When orthorhombic Sb4SiSe4S4 (Imm2) is calculated with r²SCAN, the ΔE_f is -0.3 eV per atom. When tetragonal SnGa8Ca4Ge3 (I4/mmm) is calculated with OFR2 (remark: doubtful: it includes the strain energy of another functional's geometry), the ΔE_f is -0.3 eV per atom.